First-principles data

At the r2SCAN+rVV10 level, α-SeO2 (100) with a rhombohedral ZnGeO3 (0001) overlayer shows an interface separation energy of 0.34 J/m2, a closest atomic contact across the interface of 2.06 angstrom and a potential step due to the interface dipole of 0.87 eV.
At the r2SCAN+rVV10 level, P42/mnm SnO2(110) on P63mc ZnO(10-10) shows an interface separation energy of 1.20 J/m2, a closest atomic contact across the interface of 1.91 angstrom and a potential step due to the interface dipole of 0.64 eV.
At the r2SCAN+rVV10 level, the V2Te2O7F2 bilayer shows a separation work of 0.789 J/m2, a shear-mode force constant per unit area of 78.8 GPa/nm and a vdW gap between facing atomic planes of 0.312 angstrom.
According to r2SCAN+rVV10, Cu(001) on TaN(10−11) (ε-TaN structure) has a work of interfacial separation per unit area of 2.75 J/m2, a work of adhesion (capped at twice the metal surface energy) of 2.75 J/m2, a contact angle of 69 degrees and an interfacial spacing d of 1.60 angstrom.
According to r2SCAN+rVV10, cubic Ge (100) with a cubic ScPtSb (100) overlayer has an interface separation energy of 1.61 J/m2, a closest atomic contact across the interface of 2.42 angstrom and a potential step due to the interface dipole of -0.36 eV.
According to r2SCAN+rVV10, L12 ThRh3 (111) with a face-centered cubic Ag (111) overlayer has an interface separation energy of 2.80 J/m2, a closest atomic contact across the interface of 2.82 angstrom and a CPD of 0.53 eV.
At the r2SCAN+rVV10 level, hexagonal TaB2 (10-12) with a cubic Pd3Sn (100) overlayer shows an interface separation energy of 4.22 J/m2, a closest atomic contact across the interface of 2.14 angstrom and a CPD of 0.93 eV.
According to r2SCAN+rVV10, tetragonal CuInS2 (110) with a cubic La2Hf2O7 (110) overlayer has an interface separation energy of 0.74 J/m2, a closest atomic contact across the interface of 2.09 angstrom and a potential step due to the interface dipole of -1.78 eV.
According to r2SCAN+rVV10, I4/mmm Nd2O2Te(103) on Fm-3m PbF2(110) has an interface separation energy of 0.86 J/m2, a closest atomic contact across the interface of 2.27 angstrom and a potential step due to the interface dipole of 0.78 eV.
According to r2SCAN+rVV10, the interface between Sb (0001) and rhombohedral oxyfluoride-structured YOF (0001) (remark: this method failed a lab check: a work of adhesion's change between two substrates) has a work of interfacial separation per unit area of 0.24 J/m2, a work of adhesion (capped at twice the metal surface energy) of 0.24 J/m2 and a contact angle of 103 degrees.
At the r2SCAN+rVV10 level, cubic CdTe (110) with a tetragonal PdS (101) overlayer shows an interface separation energy of 1.05 J/m2, a closest atomic contact across the interface of 2.53 angstrom and a potential step due to the interface dipole of 0.35 eV.
At the r2SCAN+rVV10 level, Sn(100) on Pb-ended PbTiO3(100) (tetragonal perovskite structure) (remark: this method failed a lab check: a work of adhesion's change between two substrates) shows a work of interfacial separation per unit area of 0.46 J/m2, a work of adhesion (capped at twice the metal surface energy) of 0.46 J/m2 and a contact angle of 103 degrees.
At the r2SCAN+rVV10 level, orthorhombic CsPbBr3 (010) with a tetragonal Hf3Ge2 (100) overlayer (remark: this method failed a lab check: work of separation) shows an interface separation energy of 1.84 J/m2.
At the r2SCAN+rVV10 level, rhombohedral SmSI (0001) with a B2 YAg (111) overlayer (remark: this method failed a lab check: work of separation) shows an interface separation energy of 0.47 J/m2.
According to r2SCAN+rVV10, P63/mmc Ho(0001) on Fm-3m SrSe(100) (remark: this method failed a lab check: work of separation) has an interface separation energy of 0.87 J/m2.
At the r2SCAN+rVV10 level, the interface between Cd (0001) and sinoite-structured Si2N2O (010) (remark: this method failed its lab check) shows a work of interfacial separation per unit area of 0.86 J/m2, a work of adhesion (capped at twice the metal surface energy) of 0.86 J/m2 and a contact angle of 28 degrees.
At the r2SCAN+rVV10 level, cubic Nb3Ge (100) with a cubic MgAg (100) overlayer shows an interface separation energy of 2.62 J/m2, a closest atomic contact across the interface of 2.55 angstrom and a CPD of 0.57 eV.
According to r2SCAN+rVV10, P63/mmc PtSb(10-10) on Fm-3m GeTe(100) (remark: this method failed a lab check: work of separation) has an interface separation energy of 0.55 J/m2.
At the r2SCAN+rVV10 level, α-Ta (100) with an orthorhombic Ag3Sn (001) overlayer shows an interface separation energy of 3.04 J/m2, a closest atomic contact across the interface of 2.80 angstrom and a CPD of 0.44 eV.
At the r2SCAN+rVV10 level, TiO2 (101) [I4_1/amd] with a cubic BP (110) overlayer shows an interface separation energy of 0.91 J/m2, a closest atomic contact across the interface of 1.46 angstrom and a potential step due to the interface dipole of 0.29 eV.
At the r2SCAN+rVV10 level, Fd-3m LaNi2(111) on R-3c InF3(0001) (remark: this method failed a lab check: work of separation) shows an interface separation energy of 3.34 J/m2.
At the r2SCAN+rVV10 level, tetragonal PbTiO3 (100) with a tetragonal AlInAs2 (100) [zincblende (110)] overlayer shows an interface separation energy of 0.91 J/m2, a closest atomic contact across the interface of 1.83 angstrom and a potential step due to the interface dipole of 1.17 eV.
At the r2SCAN+rVV10 level, cubic TiC (100) with a cubic NdSe (100) overlayer shows an interface separation energy of 1.30 J/m2, a closest atomic contact across the interface of 2.75 angstrom and a CPD of -2.07 eV.
At the r2SCAN+rVV10 level, Im-3 IrAs3(110) on P-4m2 AlInAs2(100) [zincblende (110)] shows an interface separation energy of 1.65 J/m2, a closest atomic contact across the interface of 2.42 angstrom and a potential step due to the interface dipole of -0.34 eV.
According to r2SCAN+rVV10, tetragonal SrTiN2 (001) with an α-Ti3AlC2 (0001) overlayer (remark: this method failed a lab check: work of separation) has an interface separation energy of 1.01 J/m2.
At the r2SCAN+rVV10 level, orthorhombic FeAl3Si2 (001) with a tetragonal Pd4S (100) overlayer shows an interface separation energy of 4.80 J/m2, a closest atomic contact across the interface of 2.28 angstrom and a CPD of 0.40 eV.
According to r2SCAN+rVV10, Pm-3m HoHg(110) on P-6m2 WC(10-10) has an interface separation energy of 3.18 J/m2, a closest atomic contact across the interface of 2.45 angstrom and a CPD of -1.64 eV.
At the r2SCAN+rVV10 level, orthorhombic P (010) with an AlB2-type YSi2 (10-11) overlayer (remark: this method failed a lab check: work of separation) shows an interface separation energy of 0.56 J/m2.
At the r2SCAN+rVV10 level, tetragonal Hf2Si (001) with a hexagonal Hf2S (10-12) overlayer shows an interface separation energy of 3.29 J/m2, a closest atomic contact across the interface of 2.62 angstrom and a CPD of -0.84 eV.
According to r2SCAN+rVV10, wurtzite-stannite Cu2MgSiSe4 (010) with a β-Mg2Si (111) overlayer has an interface separation energy of 0.75 J/m2, a closest atomic contact across the interface of 2.21 angstrom and a potential step due to the interface dipole of -1.22 eV.
According to r2SCAN+rVV10, tetragonal Ba2PbO4 (001) with a tetragonal PaAs2 (001) overlayer (remark: this method failed a lab check: work of separation) has an interface separation energy of 1.47 J/m2.
At the r2SCAN+rVV10 level, cubic ZrO2 (110) with a cubic ScB12 (110) overlayer (remark: this method failed a lab check: work of separation) shows an interface separation energy of 2.73 J/m2.